Computed values

We ran optB88-vdW//rev-vdW-DF2 on CH3F adsorbed on the Mo(111) surface (remark: the same calculation in rev-vdW-DF2 missed its lab check on binding energies) and found that its harmonic free energy of adsorption at 10 Pa (200 °C) is 0.58 eV, its harmonic free energy of adsorption at 10 Pa (300 °C) is 0.78 eV and its harmonic free energy of adsorption at 10 Pa (400 °C) is 0.97 eV.

We ran optB88-vdW//rev-vdW-DF2 on CH3CH(CH3)OH on the silicon-terminated (021) surface of C49-phase TiSi2 (lattice parameters a < c < b) (remark: the same calculation in rev-vdW-DF2 missed its lab check on binding energies) and found that its harmonic free energy of adsorption at 10 Pa (200 °C) is 0.54 eV, its harmonic free energy of adsorption at 10 Pa (300 °C) is 0.79 eV and its harmonic free energy of adsorption at 10 Pa (400 °C) is 1.03 eV.

We ran rev-vdW-DF2 on CH3CHCH2(ads) on Al3Sc(111) with Al/Sc termination (remark: this method missed its lab check on binding energies) and found that its harmonic free energy of adsorption at 10 Pa (200 °C) is 0.44 eV, its harmonic free energy of adsorption at 10 Pa (300 °C) is 0.71 eV and its harmonic free energy of adsorption at 10 Pa (400 °C) is 0.98 eV.

When NH3 adsorbed on the Ru(10-15) surface is calculated with rev-vdW-DF2 (remark: this method missed its lab check on binding energies), the harmonic free energy of adsorption at 10 Pa (200 °C) is -0.24 eV, the harmonic free energy of adsorption at 10 Pa (300 °C) is -0.03 eV and the harmonic free energy of adsorption at 10 Pa (400 °C) is 0.18 eV.